* Al2PAs (space group R3m): DFT-PBE electron band mass 0.32 m0
* Li4H3O3Br (space group P2_1/m): DFT-PBEsol electron band mass 0.52 m0
* MgHgCd2Te4 (space group I-4): DFT (LDA) electron band mass 0.06 m0
* Al3GaAs3Sb (space group Pm): DFT-r2SCAN (remark: doubtful) electron band mass 0.18 m0
* Hf2PtNiSn2 (space group R3m): DFT-PBEsol electron band mass 0.78 m0
* delta-gallium selenide, two-dimensional (2D) nanosheet, 1-layer: rev-vdW-DF2 electron band mass 0.15 m0
* SnGe3O4, sheet: DFT-r2SCAN electron band mass 0.72 m0
* Na4Br3F (space group Pm-3m): DFT-r2SCAN electron band mass 0.38 m0
* In4AlGaP2As4 (space group P1): DFT-PBEsol electron band mass 0.03 m0
* W2S3Se (space group Pm): DFT (LDA) (remark: doubtful) electron band mass 0.53 m0
* KRbMg4As2S2 (space group C222): DFT-PBEsol electron band mass 0.16 m0
* GaB3P4 (space group P-43m): DFT (LDA) electron band mass 0.23 m0